DFT results

zinc-blende CdTe (F-43m), vacancy of Cd next to interstitial H, charge -1, atom: Te with 3 Cd at 2.78 to 2.79 Å, 2.6 Å from the defect by DFT (r2SCAN) -> Te Bader charge q (ground state) -0.54 e, Δq_Bader(Te) relative to the pristine bulk 0.06 e